Calculated properties

Th₃Bi₄ in I-43d by r²SCAN+rVV10 => first moment of the normalized phonon density of states 86 cm^-1, Debye temperature from the mean phonon frequency 165 K, largest phonon DOS gap 0 cm^-1, zero-point energy correction 16.0 meV atom⁻¹, specific heat c_v at 298 K 0.112 kJ/(kg K)
Sr₂YGaS₅ in Cmc2₁ by r²SCAN => P_s 32.3 μC cm⁻², switching energy barrier ΔE (upper limit) 182 meV atom⁻¹, polar well depth ΔE per atom (upper bound) 176 meV atom⁻¹, intrinsic coercive field E_c (upper bound) 91.8 MV/cm, E_nonpolar − E_polar 176 meV atom⁻¹
ordered Zr₀.₇₅Ti₀.₂₅S₂ in R-3m, holes by r²SCAN+SOC (remark: The undoped crystal's own electrons and holes change the coefficient by 10 μV/K or more up to 10¹⁸ per cm³ at 600 K and up to 10¹⁹ at 900 K, and the second set's often at heavier doping and lower temperature too. Those values hang on the gap, and on giving electrons and holes the same relaxation time. r2SCAN usually makes a gap too narrow. HSE06 gives these bands a gap of 1.28 eV) => maximum S²σ/τ at 300 K 17 ×10¹⁰ W/(m K² s), maximum S²σ/τ at 600 K 41 ×10¹⁰ W/(m K² s), maximum S²σ/τ at 900 K 68 ×10¹⁰ W/(m K² s)
Sr₂PdO₄ in Pbam by r²SCAN => ⟨ħω_LO⟩ 51 meV